At the DFT-r2SCAN level, MgBa₂SeO₆ (Fm3̄m, no. 225) shows an elastic constant (C11) of 197 GPa, an elastic constant (C12) of 97.2 GPa and an elastic constant (C44) of 110 GPa.
At the DFT-r2SCAN level, BiPtCa (Pnma, no. 62) shows an elastic constant (C11) of 100 GPa, an elastic constant (C12) of 41.5 GPa, an elastic constant (C13) of 47.6 GPa, an elastic constant (C22) of 133 GPa, an elastic constant (C23) of 88.9 GPa and an elastic constant (C33) of 133 GPa.
According to DFT-r2SCAN, ZnCuNiHf (F4̄3m, no. 216) has an elastic constant (C11) of 192 GPa, an elastic constant (C12) of 137 GPa and an elastic constant (C44) of 51.2 GPa.
At the r2SCAN+rVV10 level, C₆H₆N₄S₂ (P2₁/c, no. 14) shows an elastic constant (C46) of 1.9 GPa.
At the r2SCAN+rVV10 level, DyLiRb₂Br₆ (Fm3̄m, no. 225) shows an elastic constant (C11) of 39.5 GPa, an elastic constant (C12) of 14.4 GPa and an elastic constant (C44) of 12.3 GPa.
According to r2SCAN+rVV10, GaNaK₂P₂ (Ibam, no. 72) has an elastic constant (C44) of 12.5 GPa, an elastic constant (C55) of 27.5 GPa and an elastic constant (C66) of 15.0 GPa.
According to DFT-r2SCAN, Pd₂Ni₃V₂ (C2/m, no. 12) has an elastic constant (C11) of 318 GPa, an elastic constant (C12) of 178 GPa, an elastic constant (C13) of 138 GPa, an elastic constant (C22) of 277 GPa, an elastic constant (C23) of 190 GPa and an elastic constant (C33) of 295 GPa.
At the DFT-r2SCAN level, Ca3Ir2Ga3 (Pnma) shows an elastic constant (C44) of 23.7 GPa, an elastic constant (C55) of 27.7 GPa and an elastic constant (C66) of 26.0 GPa.
According to DFT-r2SCAN, monoclinic copper germanium sulfide has an elastic constant (C46) of -12.2 GPa.
According to r2SCAN+rVV10, Hg3CdSe4 (Pmn21) has an elastic constant (C44) of 10.7 GPa, an elastic constant (C55) of 10.6 GPa and an elastic constant (C66) of 11.0 GPa.
According to r2SCAN+rVV10, Y4SbAs2P (P2/m) has an elastic constant (C46) of 19.8 GPa.
According to DFT-r2SCAN, Cu3Al (P63/mmc) has an elastic constant (C11) of 223 GPa, an elastic constant (C12) of 140 GPa, an elastic constant (C13) of 89.3 GPa, an elastic constant (C33) of 286 GPa and an elastic constant (C44) of 54.4 GPa.